We ran r2SCAN on an O atom occupying a N lattice site complexed with a C atom occupying a N lattice site in hexagonal BN (at the measured lattice, charge 0, atom: B with 1 C at 1.43 Å, 1 N at 1.43 Å and 1 O at 1.54 Å, 1.4 Å from the defect) and found that its ground-state Bader charge of B is 2.09 e and its B Bader charge variation ΔQ with respect to the perfect lattice is -0.13 e. When interstitial B in W (Pm-3n) (most stable site, B next to 7 W) is calculated with r2SCAN, the partial charge on boron from Bader analysis is -1.00 e and the Bader atomic volume of boron is 8.5 Å3. When B on Al's site next to Li on Al's site in wurtzite AlN (P63mc) (charge -2, atom: B with 4 N at 1.54 to 1.74 Å, part of the defect) is calculated with r2SCAN, the ground-state Bader charge of B is 2.14 e. We ran r2SCAN on substitutional B on the Ti site in amorphous Ti38B25N37 (averaged over sites) (remark: a learned potential made the glass) and found that its Bader partial charge of boron is 1.58 e, its volume of the Bader basin of B is 4.5 Å3, its μ(B) is 0 Bohr magnetons and its nearest-neighbour distance from B is 1.47 Å.